Simulation summary

Within HSE06, holes in orthorhombic Sc2Mo3O12 (remark: The holes are so heavy that they may hop rather than move in bands, which the calculation assumes) is found to have a Seebeck coefficient α for a doping density of 1e+18/cm³ at 900 K of 843 uV/K, a Seebeck coefficient α for a doping density of 1e+19/cm³ at 900 K of 644 uV/K, a Seebeck coefficient α for a doping density of 1e+20/cm³ at 900 K of 446 uV/K and a Seebeck coefficient α for a doping density of 1e+21/cm³ at 900 K of 251 uV/K.
Conduction electrons in ScOF in P21/c was studied in HSE06 + SOC (remark: The electrons are so heavy that they may hop rather than move in bands, which the calculation assumes), where its Seebeck coefficient α for a doping density of 1e+18/cm³ at 900 K equals -873 uV/K, its Seebeck coefficient α for a doping density of 1e+19/cm³ at 900 K equals -674 uV/K, its Seebeck coefficient α for a doping density of 1e+20/cm³ at 900 K equals -476 uV/K and its Seebeck coefficient α for a doping density of 1e+21/cm³ at 900 K equals -278 uV/K.
Within HSE06 + SOC, conduction electrons in ZnAu2O4 in I41/a is found to have a Seebeck coefficient α for a doping density of 1e+18/cm³ at 900 K of -828 uV/K, a Seebeck coefficient α for a doping density of 1e+19/cm³ at 900 K of -629 uV/K, a Seebeck coefficient α for a doping density of 1e+20/cm³ at 900 K of -431 uV/K and a Seebeck coefficient α for a doping density of 1e+21/cm³ at 900 K of -232 uV/K.
Within r²SCAN + SOC, conduction electrons in TiS in P-6m2 (remark: The undoped crystal's own electrons and holes change the coefficient by 10 μV/K or more up to 10²¹ per cm³ at 300 K, up to 10²¹ at 600 K and up to 10²¹ at 900 K, and the second set's often at heavier doping and lower temperature too. Those values, of which some even have their sign reversed, hang on the overlap, and on giving electrons and holes the same relaxation time. r2SCAN can close a real gap. HSE06 gives these bands no gap) is found to have a Seebeck coefficient α for a doping density of 1e+18/cm³ at 900 K of 32 uV/K, a Seebeck coefficient α for a doping density of 1e+19/cm³ at 900 K of 32 uV/K, a Seebeck coefficient α for a doping density of 1e+20/cm³ at 900 K of 27 uV/K and a Seebeck coefficient α for a doping density of 1e+21/cm³ at 900 K of -23 uV/K.
Within r²SCAN + SOC, conduction electrons in Ca4PtO6 in R-3c is found to have a Seebeck coefficient α for a doping density of 1e+18/cm³ at 900 K of -840 uV/K, a Seebeck coefficient α for a doping density of 1e+19/cm³ at 900 K of -641 uV/K, a Seebeck coefficient α for a doping density of 1e+20/cm³ at 900 K of -443 uV/K and a Seebeck coefficient α for a doping density of 1e+21/cm³ at 900 K of -245 uV/K.
Within HSE06 + SOC, holes in Mg2ScSbO6 in R3 is found to have a Seebeck coefficient α for a doping density of 1e+18/cm³ at 900 K of 904 uV/K, a Seebeck coefficient α for a doping density of 1e+19/cm³ at 900 K of 706 uV/K, a Seebeck coefficient α for a doping density of 1e+20/cm³ at 900 K of 508 uV/K and a Seebeck coefficient α for a doping density of 1e+21/cm³ at 900 K of 310 uV/K.
Within r²SCAN + SOC, conduction electrons in Ca3GaN3 in P63/m is found to have a Seebeck coefficient α for a doping density of 1e+18/cm³ at 900 K of -473 uV/K, a Seebeck coefficient α for a doping density of 1e+19/cm³ at 900 K of -280 uV/K and a Seebeck coefficient α for a doping density of 1e+20/cm³ at 900 K of -115 uV/K.
Within r²SCAN + SOC, conduction electrons in ZrS2 in P63mc (remark: The undoped crystal's own electrons and holes change the coefficient by 10 μV/K or more up to 10¹⁸ per cm³ at 900 K, and the second set's often at heavier doping and lower temperature too. Those values hang on the gap, and on giving electrons and holes the same relaxation time. r2SCAN usually makes a gap too narrow. HSE06 gives these bands a gap of 1.77 eV) is found to have a Seebeck coefficient α for a doping density of 1e+18/cm³ at 900 K of -743 uV/K, a Seebeck coefficient α for a doping density of 1e+19/cm³ at 900 K of -587 uV/K, a Seebeck coefficient α for a doping density of 1e+20/cm³ at 900 K of -389 uV/K and a Seebeck coefficient α for a doping density of 1e+21/cm³ at 900 K of -193 uV/K.